First-principles data

a-InGaZnO4 (6.9 OH/nm²), surface Ga atom (bonded to 3 O, and to N of the adsorbate; 0.9 Å below the adsorbate-free surface's top heavy atom) beside reacted Hf(NEtMe)4 (turned into C12H33HfN4 (with H from the slab, on Ga and O)), coverage = 0.43/nm2 by r²SCAN on r²SCAN+rVV10 geometries (remark: one small patch, and a learned potential made the glass; the surface is metastable, as it has a lower form; other products may be lower) -> ground-state q_Bader(Ga) 1.83 e, Bader charge of Ga with the core hole (hole charge included) 2.19 e
GaN, complex formed by B at the Ga position and interstitial Be, charge +1, spin 1/2, about Cs symmetry, nucleus: Ga with 4 N at 1.93 to 2.04 Å, 3.25 Å from the atom with the most spin, mean of 2 alike by PBEsol on HSE06 geometries (remark: this charge is never the stable one; the isotropic part lacks core polarization) -> isotropic hf interaction constant a of ⁶⁹Ga 51.5 MHz, anisotropic part (A∥ − a_iso)/2 of the ⁶⁹Ga hyperfine interaction 1.80 MHz
gaseous Zr(MeCp)Me(OMe), name: methoxo(methyl)(methylcyclopentadienyl)zirconium by G0W0@ωB97X-D3(BJ)//ωB97X-D3(BJ) (remark: not checked against measurements) -> binding energy of the occupied level numbered 13 from the HOMO, degenerate sets counted once 15.1 eV, binding energy of the occupied level numbered 14 from the HOMO, degenerate sets counted once 15.2 eV, binding energy of the occupied level numbered 15 from the HOMO, degenerate sets counted once 16.8 eV, binding energy of the occupied level numbered 16 from the HOMO, degenerate sets counted once 17.7 eV, binding energy of the occupied level numbered 17 from the HOMO, degenerate sets counted once 18.1 eV, binding energy of the occupied level numbered 18 from the HOMO, degenerate sets counted once 20.6 eV
substitutional Mg on the Ta site in amorphous Ta75Si25, mean across local environments, one per site by r2SCAN meta-GGA (remark: a learned potential made the glass) -> Bader charge on the Mg atom 1.55 e, atomic volume of Mg from Bader analysis 5.1 Å3, local magnetic moment of Mg 0 μ_B, nearest-neighbour distance from Mg 2.52 angstrom